Relaxed structures from a DFT study of these cases:
- C on O's site with added H near the interface of amorphous Al2O3 on amorphous InGa3Zn2O8
- C on O's site near the interface of amorphous Al2O3 on amorphous InGa3Zn2O8

They can include metastable forms and reference structures, such as a clean host or a free molecule. Learned potentials proposed many of the starting structures, and made any amorphous part.

A periodic cell (Al52CGa30In10O157Zn20, charge +3, net moment 1 μB), relaxed in r2SCAN:
270
Lattice="11 0 0 0 11 0 0 0 25.3497" pbc="T T T"
O 7.891 9.41 0.198
Ga 8.311 3.95 0.256
O 0.326 9.925 0.294
In 2.559 3.881 0.377
O 5.535 7.122 0.417
Zn 7.539 0.351 0.637
Zn 3.683 0.666 0.696
Ga 5.552 5.233 0.93
Ga 9.61 9.129 0.916
Ga 3.433 7.302 1.021
O 8.912 5.528 1.072
O 5.924 3.252 1.167
O 3.691 5.433 1.178
In 10.972 6.214 1.24
O 1.53 7.733 1.216
O 9.006 2.874 1.602
O 3.077 2.309 1.651
Zn 10.948 2.914 1.678
O 3.331 10.108 1.748
O 0.419 1.043 1.761
Zn 1.484 9.691 1.912
O 6.277 0.41 2.139
O 9.01 10.595 2.106
O 0.741 4.524 2.332
O 9.854 7.82 2.311
Ga 6.042 2.147 2.607
Zn 8.28 6.427 2.717
O 6.01 5.563 2.763
O 3.976 7.802 2.767
O 7.214 8.045 2.926
Ga 10.316 0.422 3.116
Zn 8.71 3.671 3.293
Ga 2.82 2.054 3.429
Ga 5.642 7.314 3.4
In 7.304 10.047 3.385
Ga 3.899 9.918 3.468
O 0.382 9.863 3.584
O 4.644 2.61 3.841
Zn 4.746 4.641 3.87
O 0.945 6.788 3.904
Ga 10.682 8.118 3.941
O 7.25 2.492 3.967
O 2.904 0.399 4.139
Ga 1.251 4.883 4.061
O 9.961 1.875 4.246
O 8.712 5.281 4.269
Zn 2.791 7.2 4.31
O 5.476 9.8 4.391
O 1.737 3.005 4.535
O 3.1 5.277 4.7
O 8.57 10.709 4.939
O 3.036 8.95 5.04
Zn 1.637 10.339 5.075
Ga 8.274 1.546 5.223
O 5.264 7.248 5.221
Ga 5.452 2.506 5.552
O 5.864 4.322 5.628
O 9.946 8.035 5.598
Zn 10.708 2.927 5.75
O 0.475 4.744 5.796
Ga 4.736 8.902 5.989
O 6.631 1.261 6.223
In 7.791 5.015 6.154
Zn 4.804 5.882 6.449
O 8.752 2.921 6.489
In 2.402 3.933 6.5
Zn 10.63 6.347 6.507
In 8.926 9.523 6.64
O 0.574 10.393 6.636
O 3.98 2.475 6.713
O 4.519 10.485 7.021
O 6.903 9.125 7.168
O 0.889 2.485 7.351
O 1.152 7.144 7.41
Zn 1.631 0.704 7.51
O 9.081 5.839 7.505
Ga 6.312 10.86 7.454
Ga 0.754 8.865 7.697
O 3.575 5.152 7.788
O 6.249 6.011 7.776
O 4.179 8.044 7.809
O 8.547 0.221 8.087
Ga 4.355 1.918 8.416
In 7.9 2.266 8.407
Zn 2.725 6.811 8.435
O 10.012 8.986 8.441
Ga 3.796 9.784 8.654
O 6.013 1.196 8.781
O 3.027 0.746 8.856
In 6.109 7.831 8.855
O 1.984 9.416 8.914
Ga 5.369 4.831 9.012
Ga 0.178 2.683 9.064
O 7.024 3.974 9.207
Zn 8.664 5.11 9.21
O 9.511 3.23 9.557
O 4.326 3.295 9.65
O 0.058 0.892 9.705
O 1.368 3.941 9.721
O 5.378 9.696 9.677
Ga 9.436 10.923 9.749
Ga 9.469 7.973 9.854
O 7.716 7.524 10.14
O 5.011 6.214 10.243
Zn 1.689 10.966 10.216
O 9.945 6.285 10.429
Zn 6.211 0.23 10.567
Ga 2.802 3.235 10.642
O 8.119 0.94 10.683
O 2.078 6.868 10.659
O 9.867 9.489 10.993
In 0.589 5.309 11.187
O 2.81 9.854 11.307
O 2.309 1.673 11.468
Ga 3.695 6.21 11.456
In 9.038 2.598 11.664
Zn 8.159 6.471 11.75
O 5.806 4.003 11.911
Ga 2.086 8.35 11.9
O 2.993 4.55 11.995
O 10.988 3.418 12.149
O 5.25 0.89 12.171
O 8.35 4.651 12.209
Zn 3.493 0.212 12.462
C 5.207 3.523 12.738
Ga 0.936 1.578 12.751
O 3.538 7.473 12.819
Ga 9.895 9.168 12.825
O 10.142 1.12 13.011
O 8.367 8.026 13.018
O 0.597 8.317 13.045
O 0.578 5.681 13.303
O 1.832 0.094 13.549
O 7.622 2.467 13.498
Ga 6.328 1.167 13.596
Zn 3.357 3.665 13.713
Al 0.272 4.066 13.884
Al 8.134 4.15 13.863
O 1.57 2.8 14.027
Ga 7.209 8.721 14.271
O 6.756 10.487 14.292
Al 0.652 7.069 14.354
O 9.752 9.934 14.5
O 9.688 3.952 14.615
Al 3.793 7.503 14.601
Ga 9.758 0.81 14.808
O 7.485 5.545 14.761
O 4.218 5.697 14.918
O 5.761 7.66 14.972
O 3.41 9.268 15.085
O 2.146 6.867 15.227
Al 2.073 10.51 15.172
O 5.565 1.526 15.305
O 10.267 7.321 15.423
Al 5.858 5.789 15.58
O 3.315 3.473 15.675
O 0.911 4.34 15.828
Al 1.617 2.516 15.922
Al 2.619 5.237 15.908
Al 8.662 6.572 15.851
O 8.398 0.45 16.043
O 10.778 1.938 15.96
O 8.096 8.34 15.986
Al 6.581 0.219 16.065
O 2.462 0.965 16.096
Al 10.041 9.028 16.075
O 0.759 9.686 16.067
Al 4.79 2.741 16.372
Al 10.04 3.694 16.397
O 5.87 4.157 16.499
Al 4.086 9.347 16.732
O 5.749 9.816 16.672
O 8.325 3.025 16.778
O 9.15 5.266 16.911
Al 6.373 8.155 16.945
O 6.87 6.376 17.066
O 4.372 7.67 17.195
Al 7.462 4.477 17.297
Al 8.358 1.467 17.482
O 2.763 5.375 17.651
O 2.983 10.174 17.695
O 6.709 1.031 17.775
O 1.699 2.626 17.835
Al 1.25 9.621 17.82
O 4.336 1.965 17.9
Al 2.758 0.984 18.089
O 10.289 9.14 18.065
O 10.444 3.502 18.201
O 1.559 7.934 18.222
Al 3.091 7.026 18.294
Al 1.431 4.376 18.445
O 0.958 0.249 18.51
O 9.513 0.941 18.624
Al 0.083 1.872 18.603
O 0.306 5.719 18.591
O 6.954 8.435 18.573
O 7.677 4.802 19.025
Al 9.642 5.062 18.951
Al 7.43 6.769 19.027
Al 10.929 7.408 18.991
Al 5.615 1.601 19.071
O 9.171 6.871 19.056
Al 9.626 10.315 19.368
O 4.73 9.16 19.756
Al 6.434 9.66 19.814
O 3.063 0.708 19.912
O 3.591 6.739 19.939
O 6.271 2.867 20.136
O 2.031 4.233 20.149
O 6.103 6.369 20.12
O 8.147 10.073 20.211
O 5.986 0.419 20.311
O 0.573 1.923 20.291
Al 1.244 0.182 20.436
O 2.007 9.513 20.488
Al 6.289 4.632 20.552
O 9.922 4.725 20.675
O 0.271 7.399 20.728
Al 3.663 10.167 20.749
O 10.607 10.401 20.779
Al 5.017 7.646 20.899
Al 3.08 5.43 20.95
Al 1.438 2.992 21.303
O 4.532 4.495 21.374
O 6.488 8.693 21.418
Al 6.813 1.658 21.513
Al 0.178 5.77 21.6
Al 1.768 8.093 21.592
O 3.629 8.414 21.949
Al 7.855 9.65 21.928
O 8.455 2.376 21.954
O 7.337 4.883 22.018
O 1.94 6.233 22.026
Al 9.002 4.22 22.115
O 1.237 0.355 22.252
O 2.798 2.464 22.328
O 0.522 3.98 22.41
O 4.084 10.956 22.422
Al 4.298 3.306 22.646
Al 10.812 10.233 22.581
O 7.143 0.132 22.689
O 5.776 2.38 22.8
O 5.194 6.654 22.825
O 9.286 9.095 22.763
O 9.897 5.961 22.852
Al 2.665 0.817 23.052
O 0.919 8.821 23.069
Al 6.659 5.853 23.344
Al 4.293 8.004 23.521
Al 5.515 10.87 23.483
Al 8.878 1.783 23.581
Al 9.382 7.478 23.555
O 10.172 0.595 23.89
O 9.38 3.617 23.951
O 7.669 7.183 23.954
Al 0.141 4.017 24.094
O 5.519 9.197 24.087
O 4.207 3.54 24.394
O 2.244 0.558 24.709
Al 5.833 2.616 24.728
O 6.688 4.654 24.72
O 2.977 7.981 24.659
O 7.633 1.964 24.842
Al 1.15 8.401 24.808
O 5.237 0.891 24.896
O 1.006 5.221 25.004
O 10.364 7.724 25.008
Al 6.694 8.242 25.029
O 0.673 2.649 25.092
Al 0.547 0.781 25.252

A periodic cell (Al52CGa30In10O157Zn20), relaxed in r2SCAN:
270
Lattice="11 0 0 0 11 0 0 0 25.3497" pbc="T T T"
Ga 8.351 3.901 0.221
O 7.849 9.359 0.229
O 0.278 9.89 0.277
In 2.505 3.893 0.418
Zn 7.536 0.318 0.711
Zn 3.598 0.682 0.697
O 5.599 7.177 0.73
Ga 9.573 9.083 0.92
Ga 5.532 5.226 0.965
Ga 3.43 7.328 1.005
O 5.778 3.195 1.211
O 3.671 5.455 1.16
O 8.919 5.465 1.155
In 10.958 6.18 1.239
O 1.504 7.71 1.193
O 8.964 2.827 1.615
O 2.976 2.297 1.687
Zn 10.913 2.868 1.684
O 3.282 10.103 1.74
O 0.339 0.985 1.753
Zn 1.433 9.69 1.895
O 8.969 10.547 2.129
O 6.26 0.362 2.192
O 0.752 4.469 2.334
O 9.852 7.791 2.323
Ga 6.028 2.106 2.63
O 5.989 5.51 2.811
Zn 8.282 6.406 2.766
O 3.914 7.813 2.788
O 7.239 7.995 3.125
Ga 10.271 0.377 3.152
Zn 8.682 3.686 3.276
Ga 5.602 7.287 3.351
Ga 2.81 2.023 3.47
Ga 3.835 9.869 3.463
In 7.269 10.014 3.468
O 0.368 9.833 3.595
O 4.637 2.553 3.88
Zn 4.755 4.587 3.919
O 0.944 6.73 3.888
O 7.264 2.468 3.957
Ga 10.696 8.075 3.953
O 2.85 0.354 4.141
Ga 1.248 4.824 4.081
O 10.003 1.858 4.276
O 8.715 5.249 4.308
Zn 2.786 7.147 4.346
O 5.404 9.775 4.407
O 1.737 2.961 4.588
O 3.092 5.219 4.693
O 8.643 10.691 4.915
O 2.942 8.926 5.058
Zn 1.582 10.354 5.131
Ga 8.308 1.534 5.217
O 5.135 7.236 5.187
Ga 5.493 2.473 5.575
O 5.902 4.289 5.638
O 10.013 8.009 5.628
Zn 10.726 2.905 5.846
O 0.511 4.719 5.833
Ga 4.611 8.875 5.997
O 6.654 1.167 6.137
In 7.818 4.998 6.22
Zn 4.81 5.87 6.443
O 8.767 2.889 6.492
In 2.442 3.9 6.544
Zn 10.737 6.35 6.586
In 9.102 9.579 6.674
O 0.542 10.316 6.697
O 4.053 2.477 6.752
O 4.534 10.464 7.016
O 7.074 9.182 7.223
O 0.975 2.481 7.433
Ga 6.309 10.837 7.424
O 9.176 5.783 7.5
O 1.312 7.086 7.481
O 6.308 6.044 7.691
Zn 1.515 0.604 7.768
O 3.627 5.138 7.779
O 4.206 8.074 7.843
Ga 0.837 8.778 7.787
O 8.866 0.277 8.023
Ga 4.452 1.962 8.466
In 8.051 2.227 8.471
O 10.083 8.877 8.478
O 6.131 1.207 8.723
Zn 2.858 6.745 8.705
Ga 3.861 9.826 8.713
In 6.177 7.865 8.803
O 3.158 0.775 8.905
O 2.017 9.575 8.905
Ga 5.48 4.869 8.99
O 7.148 4.012 9.083
Ga 0.391 2.769 9.202
Zn 8.817 5.103 9.249
O 9.667 3.229 9.515
O 0.278 0.898 9.666
O 4.516 3.34 9.68
O 5.506 9.768 9.651
Ga 9.634 10.924 9.711
O 1.631 3.998 9.808
Ga 9.48 7.94 9.948
O 4.942 6.321 10.069
O 7.742 7.397 10.066
Zn 1.918 0.085 10.38
O 10.035 6.251 10.382
O 8.255 0.983 10.505
Zn 6.325 0.311 10.629
O 2.107 6.973 10.621
Ga 3.086 3.385 10.826
O 9.904 9.511 10.956
In 0.752 5.454 11.171
O 3.034 9.857 11.314
O 2.491 1.779 11.515
In 9.177 2.52 11.661
Zn 7.903 6.28 11.733
Ga 4.452 6.323 11.841
Ga 2.233 8.341 11.9
O 0.004 3.568 11.966
O 5.412 1.159 12.131
O 8.216 4.402 12.108
O 3.509 4.666 12.095
Zn 3.792 0.214 12.5
O 6.104 6.587 12.733
O 10.405 1.039 12.769
Ga 1.156 1.539 12.809
O 8.556 7.906 12.804
Ga 9.924 9.172 12.805
O 3.558 7.546 12.952
O 0.676 8.363 13.023
O 0.594 5.689 13.313
O 2.076 0.078 13.506
O 8.116 1.928 13.52
Ga 6.236 2.001 13.573
Ga 6.886 8.232 13.552
Al 0.135 4.056 13.678
O 6.626 9.996 13.705
Zn 4.201 4.031 13.781
Al 8.045 4.229 13.848
O 1.347 2.848 14.056
C 6.141 3.849 14.285
Al 0.681 7.096 14.33
O 9.74 10.052 14.401
Ga 9.466 0.947 14.533
O 9.639 3.896 14.573
O 7.85 5.883 14.607
Al 6 5.8 14.684
Al 3.751 7.526 14.815
O 4.174 5.759 14.902
O 5.815 7.616 15.032
O 5.412 1.123 15.071
O 3.41 9.304 15.128
Al 2.099 10.501 15.141
O 2.096 6.843 15.294
Al 6.545 10.736 15.272
O 10.36 7.389 15.435
O 3.281 3.45 15.531
Al 1.463 2.541 15.841
O 6.101 4.181 15.832
O 8.089 0.377 15.892
O 2.596 1.066 15.911
O 10.639 1.857 15.891
Al 2.644 5.164 15.857
Al 8.769 6.635 15.924
Al 4.202 2.022 15.997
Al 9.964 9.104 15.952
O 0.716 9.816 16.049
O 0.891 4.283 16.124
O 8.263 8.382 16.093
Al 9.91 3.543 16.389
O 5.784 9.77 16.505
Al 6.557 8.129 16.724
Al 4.124 9.376 16.774
O 8.173 2.883 16.916
O 9.135 5.153 16.875
O 4.177 7.669 17.044
Al 7.377 4.501 17.143
O 6.98 6.372 17.099
Al 8.032 1.227 17.453
O 2.737 5.317 17.609
O 2.94 10.264 17.615
O 4.358 1.882 17.707
O 1.637 2.479 17.785
Al 1.195 9.634 17.776
Al 2.742 1.017 18.13
Al 2.986 6.982 18.144
O 10.3 9.137 18.105
O 10.413 3.441 18.21
Al 1.276 4.347 18.2
O 1.515 7.967 18.199
O 6.624 0.597 18.327
O 9.44 0.808 18.476
O 6.881 8.493 18.46
O 0.995 0.204 18.635
Al 10.995 1.793 18.573
O 0.224 5.726 18.569
Al 9.548 5.031 18.898
Al 7.353 6.798 18.885
Al 10.858 7.425 18.921
O 7.561 4.75 18.962
O 9.101 6.855 19.022
Al 5.259 1.528 19.229
Al 6.465 10.029 19.361
Al 9.54 10.243 19.35
O 4.794 9.352 19.646
O 3.495 0.931 19.78
O 3.555 6.806 19.785
O 1.964 4.226 20.009
O 6.066 2.885 20.135
O 6.06 6.418 20.057
O 8.044 10.032 20.213
O 0.55 1.88 20.283
Al 1.057 0.136 20.531
Al 6.252 4.678 20.47
O 5.829 0.435 20.637
O 9.837 4.708 20.642
O 0.269 7.505 20.648
Al 5.003 7.808 20.62
O 2.178 9.731 20.603
Al 3.87 10.425 20.739
Al 3.018 5.466 20.775
O 10.504 10.329 20.797
Al 1.39 3.054 21.223
O 4.448 4.581 21.359
Al 6.661 1.802 21.496
Al 0.109 5.831 21.493
Al 1.81 8.131 21.526
O 6.328 8.559 21.616
O 1.879 6.23 21.888
O 3.679 8.22 21.879
Al 7.682 9.555 21.888
O 8.341 2.33 21.982
O 7.266 4.865 22.006
Al 8.957 4.206 22.13
O 1.092 0.371 22.317
O 2.747 2.457 22.262
O 0.466 3.981 22.372
O 3.999 10.932 22.521
Al 10.697 10.155 22.616
Al 4.207 3.392 22.652
O 9.86 6.037 22.744
O 9.168 9.046 22.73
O 5.697 2.448 22.848
O 7.19 0.087 22.864
O 0.889 8.795 23.037
Al 2.562 0.836 23.066
Al 6.64 5.751 23.422
O 5.067 6.379 23.42
Al 8.522 1.346 23.472
Al 9.313 7.459 23.549
Al 4.286 7.906 23.479
Al 5.463 10.802 23.554
O 10.018 0.464 23.896
O 9.312 3.784 23.941
O 7.644 7.09 24.042
Al 0.079 3.976 24.058
O 5.453 9.134 24.154
O 4.093 3.483 24.419
O 2.957 8.007 24.64
O 2.156 0.57 24.724
Al 5.755 2.607 24.769
O 6.676 4.566 24.815
Al 1.126 8.372 24.783
O 5.18 0.868 24.928
O 7.581 1.918 24.872
O 0.961 5.171 24.993
O 10.327 7.694 24.993
O 0.547 2.603 25.078
Al 6.645 8.177 25.068
Al 0.438 0.753 25.236

A periodic cell (Al52CGa30In10O157Zn20), relaxed in r2SCAN:
270
Lattice="11 0 0 0 11 0 0 0 25.3497" pbc="T T T"
Ga 8.357 3.91 0.233
O 7.862 9.368 0.223
O 0.279 9.897 0.283
In 2.507 3.896 0.431
Zn 7.554 0.323 0.717
Zn 3.599 0.673 0.686
O 5.612 7.186 0.745
Ga 9.578 9.083 0.926
Ga 5.535 5.229 0.963
Ga 3.425 7.333 1.007
O 5.785 3.186 1.215
O 3.676 5.463 1.155
O 8.93 5.468 1.162
In 10.965 6.185 1.235
O 1.502 7.717 1.19
O 8.957 2.826 1.625
O 2.979 2.287 1.68
Zn 10.904 2.87 1.69
O 3.275 10.106 1.74
O 0.339 0.989 1.76
Zn 1.429 9.688 1.907
O 8.97 10.546 2.139
O 6.26 0.347 2.18
O 0.767 4.467 2.317
O 9.853 7.789 2.323
Ga 6.018 2.087 2.63
O 5.989 5.5 2.808
Zn 8.288 6.391 2.784
O 3.911 7.816 2.783
O 7.245 7.988 3.126
Ga 10.273 0.375 3.158
Zn 8.663 3.652 3.302
Ga 5.602 7.28 3.328
Ga 2.801 2.01 3.462
Ga 3.827 9.866 3.465
In 7.268 10.007 3.471
O 0.359 9.826 3.604
O 4.628 2.534 3.877
Zn 4.759 4.569 3.917
O 0.947 6.729 3.872
O 7.246 2.428 3.975
Ga 10.69 8.065 3.961
O 2.826 0.344 4.14
Ga 1.247 4.825 4.069
O 9.978 1.847 4.284
O 8.695 5.223 4.323
Zn 2.79 7.143 4.348
O 5.401 9.787 4.402
O 1.725 2.956 4.568
O 3.091 5.21 4.678
O 8.629 10.668 4.94
O 2.944 8.923 5.054
Zn 1.575 10.333 5.146
Ga 8.291 1.506 5.247
O 5.132 7.236 5.163
Ga 5.485 2.445 5.576
O 5.888 4.264 5.637
O 9.991 7.975 5.626
Zn 10.691 2.915 5.837
O 0.498 4.712 5.816
Ga 4.625 8.877 5.991
O 6.645 1.156 6.182
In 7.795 4.986 6.241
Zn 4.791 5.872 6.411
O 8.753 2.863 6.517
In 2.425 3.872 6.517
Zn 10.715 6.322 6.61
O 4.028 2.447 6.733
In 9.069 9.534 6.689
O 0.509 10.28 6.701
O 4.532 10.466 7.013
O 7.036 9.145 7.214
O 0.934 2.467 7.414
O 9.166 5.734 7.529
O 1.313 7.056 7.465
Ga 6.306 10.815 7.476
O 3.619 5.104 7.739
O 6.287 6.037 7.668
Zn 1.459 0.589 7.751
O 4.188 8.067 7.809
Ga 0.808 8.737 7.794
O 8.769 0.231 8.07
Ga 4.406 1.93 8.45
In 8.001 2.227 8.496
O 10.049 8.797 8.464
Zn 2.852 6.715 8.701
Ga 3.827 9.808 8.685
O 6.087 1.203 8.755
In 6.142 7.841 8.803
O 3.101 0.747 8.872
Ga 5.405 4.844 8.935
O 1.989 9.525 8.915
O 7.085 4.011 9.073
Ga 0.327 2.756 9.169
Zn 8.743 5.116 9.3
O 0.215 0.885 9.646
O 9.619 3.225 9.555
O 5.481 9.765 9.625
O 4.444 3.316 9.661
O 1.545 3.98 9.806
Ga 9.561 10.942 9.756
O 4.795 6.309 9.963
Ga 9.441 7.904 9.957
O 7.698 7.354 10.087
Zn 1.86 0.055 10.351
O 10.004 6.23 10.414
Zn 6.271 0.308 10.646
O 8.206 1.005 10.563
O 2.057 6.919 10.627
Ga 3.002 3.337 10.791
O 9.863 9.5 10.945
In 0.694 5.401 11.234
O 2.983 9.85 11.306
O 2.421 1.73 11.468
In 9.174 2.557 11.701
Ga 4.309 6.243 11.736
Zn 7.76 6.316 11.826
Ga 2.174 8.328 11.852
O 0.017 3.534 12.111
O 8.172 4.391 12.149
O 3.373 4.602 12.086
O 5.356 1.131 12.168
Zn 3.701 0.227 12.499
O 5.936 6.225 12.589
O 10.338 0.993 12.791
Ga 1.081 1.57 12.78
Ga 9.946 9.227 12.797
O 3.51 7.524 12.866
O 8.54 7.956 12.87
O 0.648 8.383 13.029
O 0.58 5.717 13.349
O 2.007 0.093 13.496
Ga 6.2 1.959 13.594
O 8.097 2.038 13.627
Zn 4.092 4.002 13.768
Al 0.228 4.087 13.888
Al 8.016 4.111 13.883
O 6.755 10.237 13.869
O 1.447 2.802 14.043
Ga 7.299 8.554 14.072
Al 5.946 5.871 14.343
C 6.041 3.841 14.357
Al 0.643 7.131 14.356
O 9.696 10.04 14.438
Ga 9.462 0.963 14.59
O 9.626 3.914 14.612
O 7.773 5.817 14.599
Al 3.725 7.556 14.662
O 4.167 5.795 14.877
O 5.795 7.652 14.883
O 3.381 9.31 15.089
Al 2.056 10.534 15.128
O 5.451 1.245 15.206
O 2.098 6.914 15.282
O 10.303 7.384 15.477
Al 6.549 10.888 15.459
O 3.282 3.479 15.599
Al 1.565 2.55 15.833
Al 2.61 5.217 15.826
O 10.642 1.887 15.912
O 0.882 4.337 15.864
Al 8.703 6.589 15.896
O 8.11 8.348 15.913
O 8.165 0.382 16.013
O 5.993 3.847 15.997
Al 9.966 9.109 15.996
O 0.717 9.755 16.029
O 2.433 0.995 16.052
Al 4.722 2.59 16.142
Al 9.91 3.552 16.394
O 5.763 9.764 16.515
Al 6.321 8.023 16.744
Al 4.097 9.403 16.709
O 9.113 5.161 16.886
O 8.193 2.903 16.965
O 6.935 6.327 17.089
O 4.31 7.706 17.099
Al 7.357 4.491 17.179
Al 8.075 1.267 17.538
O 2.707 5.364 17.584
O 4.404 2.023 17.733
Al 1.233 9.66 17.748
O 2.979 10.224 17.665
O 1.665 2.591 17.783
Al 2.789 1.057 17.952
O 10.257 9.152 18.042
Al 3.025 7.02 18.141
O 10.444 3.478 18.195
O 1.528 7.986 18.183
O 6.62 0.616 18.313
Al 1.338 4.368 18.322
O 6.892 8.477 18.41
O 9.464 0.856 18.546
Al 0.039 1.824 18.542
O 1.002 0.232 18.581
O 0.245 5.735 18.567
Al 9.563 5.044 18.888
Al 7.365 6.8 18.88
Al 10.877 7.435 18.901
O 7.571 4.766 18.982
O 9.116 6.87 18.991
Al 5.248 1.56 19.246
Al 6.475 10.025 19.309
Al 9.552 10.258 19.341
O 3.503 0.939 19.694
O 4.835 9.349 19.674
O 3.568 6.812 19.784
O 1.996 4.254 20.059
O 6.073 6.433 20.061
O 6.081 2.908 20.15
O 8.044 10.02 20.186
O 0.589 1.906 20.254
Al 1.091 0.158 20.483
Al 6.266 4.696 20.495
O 5.83 0.459 20.629
O 9.852 4.731 20.636
O 0.285 7.526 20.628
Al 5.025 7.821 20.647
O 2.208 9.747 20.589
Al 3.893 10.47 20.693
Al 3.041 5.505 20.821
O 10.538 10.33 20.766
Al 1.403 3.053 21.245
O 4.466 4.607 21.388
Al 6.673 1.812 21.504
Al 0.112 5.86 21.489
Al 1.825 8.158 21.524
O 6.351 8.54 21.656
O 1.871 6.254 21.905
O 3.687 8.194 21.89
Al 7.691 9.562 21.875
O 8.355 2.344 21.985
O 7.284 4.882 22.018
Al 8.98 4.224 22.136
O 1.106 0.398 22.279
O 2.769 2.465 22.266
O 0.455 3.975 22.377
O 4.011 10.937 22.496
Al 10.718 10.178 22.591
Al 4.223 3.404 22.669
O 9.862 6.058 22.734
O 9.185 9.063 22.709
O 7.197 0.098 22.846
O 5.712 2.462 22.855
O 0.904 8.823 23.03
Al 2.574 0.833 23.053
Al 6.656 5.761 23.438
Al 8.533 1.35 23.47
O 5.079 6.381 23.45
Al 9.318 7.48 23.544
Al 4.294 7.907 23.492
Al 5.468 10.802 23.542
O 10.036 0.473 23.879
O 9.317 3.804 23.952
Al 0.085 3.974 24.067
O 7.657 7.102 24.053
O 5.455 9.143 24.164
O 4.101 3.49 24.432
O 2.959 8.016 24.642
O 2.155 0.563 24.708
Al 5.762 2.604 24.776
O 6.685 4.572 24.827
Al 1.129 8.388 24.78
O 5.176 0.869 24.913
O 7.591 1.913 24.871
O 0.97 5.173 24.99
O 10.337 7.704 24.984
O 0.548 2.602 25.086
Al 6.651 8.187 25.076
Al 0.444 0.754 25.239
